First-principles data

formula; symmetry; functional; volume [Å³ per atom]
rhombohedral HgPbSeTe; R3m, no. 160; DFT (r2SCAN); 37.3
hexagonal AgGaSc; P-62m, no. 189; DFT (r2SCAN); 18.4